Computed values

formula; space group; system; theory; remark; result
O vacancy holding one H in amorphous In-Zn oxide (In:Zn = 2:1); -; -; r2SCAN; "a learned potential made the glass; not checked against measurements; the RPA puts such levels lower in energy; leaves out sites that trap nothing; some of its traps are shallow in r2SCAN, and may ionise in a larger cell"; "standard deviation over sites of the transition level (+1/-1) 0.34 eV; standard deviation over sites of the transition level (+1/-1, after any downhill hop at each charge) 0.33 eV"
IrAl; Pm-3m; W_{Al} defect; LAK + defect scattering theory; "not checked against measurements; may not be converged with the cell's size; spin-orbit coupling would change it"; residual resistivity in the dilute limit 82.2 μΩ cm per at.%
low quartz (silica); -; Cu_{i} defect, total magnetic moment 1 μB for q = 0 and 0 μB for q = -1, metastable configuration at q = -1; HSE06; "one charge is never the lowest (negative U); such barriers missed their lab check, and real ones can be far lower"; "classical capture barrier from the configuration-coordinate curves (electron capture at charge 0) 0.04 eV; Marcus capture barrier (electron capture at charge 0) 0.04 eV"
bare Cu(111); -; "reaction Hf(OtBu)4 → C16H35HfO4* + H* (by C-H scission; Hf(OtBu)4 = tetrakis(tert-butoxo)hafnium) at a full inhibitor layer of butanethiol (bound by BuSH → C4H9S* + ½ H2; 6.1 per nm²), 1.48 nm² cell, gas at 10 Pa"; transition-state theory on optB88-vdW//r2SCAN+rVV10; "not checked against measurements; a surface atom is drawn up, over an unknown barrier; from a constrained structure, not a true saddle; with estimated vibrations"; "Arrhenius activation energy of the reaction from the adsorbed state (250 °C) 3.82 eV; log10 of the rate constant of the reaction from the adsorbed state in s⁻¹ (250 °C) -25.2; log10 of the reaction probability per collision (250 °C) -38.5"
cyclo[CH2CH2CH2CH2CH] adsorbed on Al-terminated Al3Ta(110); -; -; rev-vdW-DF2; -; "net Bader charge on the adsorbate -0.75 e; work function change on adsorption (one adsorbate per 1.4 nm²) 0.06 eV; highest harmonic wavenumber of the adsorbate 2989 cm-1"
LaRh2P2; P4/nmm; DFT-r2SCAN optimised crystal structure; r2SCAN; -; "ballistic conductance per area (across the (001) plane) 0.263 ×10¹⁵ S/m²; ballistic conductance per area (across the (100) plane) 0.460 ×10¹⁵ S/m²; ballistic conductance per area (across the (110) plane) 0.446 ×10¹⁵ S/m²; ballistic conductance per area (across the (101) plane) 0.437 ×10¹⁵ S/m²; ballistic conductance per area (across the (111) plane) 0.432 ×10¹⁵ S/m²"
hydroxylated MgO(111), with 13.1 bridging OH per nm², after adsorbing 6.6 HF per nm²; -; 0.92 nm² cell; HSE06//r2SCAN+rVV10; a rebuilt layer, which a real surface needn't reach; "highest occupied level of the slab's upper half (relative to vacuum) -6.73 eV; lowest unoccupied level of the slab's upper half (relative to vacuum) -1.01 eV"
reaction SiN(C(CH3)(NCH3))(CH3)* → Me-amd* + Si* on Si-terminated IrSi(011) (axes b < a < c); -; Me-amd: N,N'-dimethylacetamidinate; RPBE//rev-vdW-DF2; not checked against measurements; reaction energy (each species adsorbed separately) 0.39 eV
C (carbon); Fd-3m; H_{i}–Al_{C} complex, charge 0, Cs symmetry, local vibrational mode: the highest of 2, an asymmetric C-H-Al stretch; r2SCAN; -; "harmonic wavenumber 2854 cm-1; harmonic wavenumber (D in place of the defect's H) 2084 cm-1; harmonic wavenumber (¹³C in place of ¹²C at a C 1.10 Å from the defect's H) 2849 cm-1"
monoclinic hafnium oxide; P21/c; Mn_{Hf} defect, charge -1, spin 2, about C1 symmetry, nucleus: O with 1 Mn at 1.93 Å and 2 Hf at 2.04 to 2.05 Å, 1.93 Å from the atom with the most spin; HSE06; -; net p spin on the atom (in its PAW sphere) -0.030 electrons
near-interface V_N, Si3N4 on the polar faces of GaN; -; 6.0 Å into the GaN from interface 2, the N face, (000-1), of GaN against Si3N4, total charge +2, reaction: H in the N vacancy → the vacancy + H on a nearby anion; HSE06 + transition-state theory with a kT/h prefactor; "one path at one site in one model; the products have a lower arrangement; not checked against measurements"; "log10 of the zero-point-corrected reverse rate per second (at 125 °C) 2.9; log10 of the zero-point-corrected reverse rate per second (at 400 °C) 7.2"
the gas-phase dissociation Fe(C4H6)(CO)2 → Fe(CO)2 + 1,3-C4H6; -; ligand: butadiene; r2SCAN-D4//ωB97X-D3(BJ); "not checked against measurements; a ground state's spin is unsure"; bond dissociation energy at 0 K 2.63 eV